{"formula": "beryllium tungsten oxide BeWO4", "sg": "I41/amd", "xc": "r²SCAN", "density [g/cm³]": 7.91, "signed distance to the hull of all other phases (positive above) [meV per atom]": 97, "crystal binding energy relative to isolated atoms [eV/atom]": 6.29}
{"formula": "SnMoO4", "sg": "P213", "xc": "r2SCAN+rVV10", "density [g/cm³]": 4.96, "signed distance to the hull of all other phases (positive above) [meV per atom]": 139, "crystal binding energy relative to isolated atoms [eV/atom]": 5.39}